{"formula": "*CH₃OH → *CH₂OH + *H on CH₂CHCH₂*-precovered Mo(321), 2.7 CH₂CHCH₂* nm⁻²", "case": "1.11 nm² cell", "xc": "RPBE//rev-vdW-DF2", "remark": "the layer rearranges into a higher form than its reference, and a lower one may exist; the reactant is unbound in this method, so this means little", "barrier height from the adsorbed reactant to the transition state [eV]": 1.02}
{"formula": "reaction HfCp2(NH)Cl* → Hf(HCl)Cp2N* on Hf/N-terminated HfN(100)", "xc": "rev-vdW-DF2", "remark": "this method missed its lab check; the barrier may be far too high, as the path may not begin at the reactant's lowest pose; the path's real top is probably higher; probably too high; only an estimate, as no saddle converged; a reactant or product has no intact minimum", "barrier height from the adsorbed reactant to the transition state [eV]": 3.74}
{"formula": "reaction Ti(cyclo[CCHCHCHCHCH])(C6H6)* → Ti(C6H6)* + cyclo[CCHCHCHCHCH]* on Si-terminated TiSi(210) (axes b < c < a)", "xc": "rev-vdW-DF2", "remark": "this method missed its lab check; an adsorbate's ring lies on the surface, and has nearly left its metal; the saddle has no imaginary mode on a rigid slab", "barrier height from the adsorbed reactant to the transition state [eV]": 0.35}
{"formula": "the reaction SiH2I2* → SiH2I* + I* on Si-terminated IrSi(011) (axes b < a < c) precovered with 5.1 F per nm²", "case": "1.57 nm² cell", "xc": "RPBE//rev-vdW-DF2", "remark": "it may split as it lands; the reactant is unbound in this method, so this means little", "barrier height from the adsorbed reactant to the transition state [eV]": 0.80}
{"formula": "reaction Ti(NH3)CpCl* → Ti(HCl)(NH2)(Cp)* on N/Ti-terminated TiN(100)", "xc": "rev-vdW-DF2", "remark": "this method missed its lab check; the path's real top is probably higher; probably too high; only an estimate, as no saddle converged; the top lies below the separated reactants or products", "barrier height from the adsorbed reactant to the transition state [eV]": 1.90}
{"formula": "NiSi(010) surface step SiCl₂F₂(ad) → SiCl₂F(ad) + F(ad) (Ni/Si-terminated, cell edges b < a < c)", "xc": "optB88-vdW//rev-vdW-DF2", "remark": "the same calculation in rev-vdW-DF2 missed its lab check; the path may rise further; only an estimate, as no saddle converged", "barrier height from the adsorbed reactant to the transition state [eV]": 0.83, "ETS − E(gas-phase reactant) [eV]": 0.42}
{"formula": "CCHCHCHCCHCHC(a) → CHCHCHC(a) + CCHCHC(a) on oxygen-precovered rhodium (111) at 6.0 O nm⁻²", "case": "1.01 nm² cell", "xc": "rev-vdW-DF2", "remark": "this method missed its lab check on clean surfaces' barriers; the layer rearranges into a higher form than its reference, and a lower one may exist", "barrier height from the adsorbed reactant to the transition state [eV]": 1.16}
{"formula": "the reaction HCHO* → CH2* + O* on Ru(0001) precovered with 2.0 CH2CHCHCH2 per nm²", "case": "1.02 nm² cell", "xc": "r2SCAN+rVV10//rev-vdW-DF2", "remark": "the same calculation in rev-vdW-DF2 missed its lab check on clean surfaces' barriers", "barrier height from the adsorbed reactant to the transition state [eV]": 1.02, "reverse reaction barrier with respect to separately adsorbed products [eV]": 2.01, "difference in gas-referenced transition-state energy between the covered and clean surfaces (covered − clean) [eV]": 0.03}